Computed values

Within HSE06, a neutral missing O atom in CuGa(SO<sub>4</sub>)<sub>2</sub> (C2/m, No. 12) (in the oxygen-rich limit) is found to have a formation energy of 2.88 eV.

Within r2SCAN, a neutral missing N atom in LiTi<sub>3</sub>N<sub>4</sub> (Cmmm, No. 65) (in the nitrogen-rich limit) is found to have a formation energy of 2.60 eV.

A neutral missing Te atom in rhombohedral diantimony tritelluride (in the tellurium-rich limit) was studied in r2SCAN+rVV10, where its formation energy equals 1.60 eV.

A neutral missing Ag atom in Ag<sub>2</sub>SiTe<sub>3</sub> (Cmc2<sub>1</sub>, No. 36) (in the silver-rich limit) was studied in r2SCAN+rVV10, where its formation energy equals 0.25 eV.

Within r2SCAN+rVV10, a neutral missing N atom in LaEuN<sub>2</sub> (R-3m, No. 166) (in the nitrogen-rich limit) is found to have a formation energy of 0.66 eV.

A neutral missing Pd atom in Ca<sub>2</sub>PdGa<sub>3</sub> (Cm, No. 8) (in the palladium-rich limit) was studied in r2SCAN, where its formation energy equals 2.09 eV.

Within r2SCAN, a neutral missing Nb atom in NbON (niobium(V) oxynitride) (I4<sub>1</sub>md, No. 109) (in the niobium-rich limit) is found to have a formation energy of 6.68 eV.

Within r2SCAN, a neutral missing O atom in cubic zirconium pyrovanadate (Pa-3, No. 205) (in the oxygen-rich limit) is found to have a formation energy of 4.94 eV.

A neutral missing Ni atom in gamma-dinickel orthosilicate (in the nickel-rich limit) was studied in r2SCAN+U, where its formation energy equals 4.72 eV.

Within r2SCAN+rVV10, a neutral missing Cd atom in Cd<sub>3</sub>BeS<sub>4</sub> (I-42m, No. 121) (in the cadmium-rich limit) is found to have a formation energy of 3.95 eV.

Within r2SCAN+rVV10, a neutral missing Te atom in Ga<sub>2</sub>SiTe (I-42d, No. 122) (in the tellurium-rich limit) is found to have a formation energy of 3.38 eV.

Within r2SCAN+rVV10, a neutral missing Al atom in ordered Ga<sub>0.2</sub>Al<sub>0.8</sub>Sb (Imm2, No. 44) (in the aluminum-rich limit) is found to have a formation energy of 2.95 eV.

A neutral B vacancy in BiSc3(BO3)4 (R32) (B-rich) was studied in r2SCAN+rVV10, where its formation energy equals 9.22 eV.

A neutral missing Sc atom in wolframite-type scandium orthoniobate (in the scandium-rich limit) was studied in r2SCAN, where its formation energy equals 13.95 eV.

A neutral Sn vacancy in K2Pt2Sn (Immm) (Sn-rich) was studied in r2SCAN+rVV10, where its formation energy equals 2.30 eV.

A neutral missing Zn atom in KLiZnTe<sub>2</sub> (I-4m2, No. 119) (in the zinc-rich limit) was studied in r2SCAN, where its formation energy equals 2.48 eV.

Within r2SCAN, a neutral missing O atom in normal spinel magnesium indate (in the oxygen-rich limit) is found to have a formation energy of 4.77 eV.

A neutral Ba vacancy in BaPtSn (P213) (Ba-rich) was studied in r2SCAN, where its formation energy equals 3.40 eV.

A neutral Te vacancy in Rb2CuTaTe4 (Fddd) (Te-rich) was studied in r2SCAN+rVV10, where its formation energy equals 3.06 eV.

A neutral O vacancy in TmAcO3 (Pnma) (O-rich) was studied in r2SCAN, where its formation energy equals 7.05 eV.

A neutral missing Se atom in Rb<sub>2</sub>Pd<sub>3</sub>Se<sub>4</sub> (Fddd, No. 70) (in the selenium-rich limit) was studied in r2SCAN, where its formation energy equals 2.22 eV.

A neutral missing Mg atom in Mg<sub>2</sub>Rh (I4/mmm, No. 139) (in the magnesium-rich limit) was studied in r2SCAN, where its formation energy equals 2.39 eV.

A neutral missing O atom in double perovskite La<sub>2</sub>MnTiO<sub>6</sub> (in the oxygen-rich limit) was studied in r2SCAN, where its formation energy equals 6.14 eV.

A neutral In vacancy in ScInS3 (I41/amd) (In-rich) was studied in r2SCAN, where its formation energy equals 4.34 eV.